According to HSE06, MgZnTi2O6 [R3] has an energy of mixing from ZnTiO3 and MgTiO3 in the R-3 structure of -2.016 meV/atom.